First-principles data

formula & case & functional & remark & interatomic potential energy U(r) at r = 0.9 Å [eV] & interatomic potential energy U(r) at r = 1 Å [eV] & interatomic potential energy U(r) at r = 1.1 Å [eV] \\
\hline
an isolated pair of neutral Sb and Pb atoms & lowest electronic state found, relative to the separate atoms & scalar-relativistic Hartree-Fock & not checked against measurements & 586.9 & 374.8 & 240.1 \\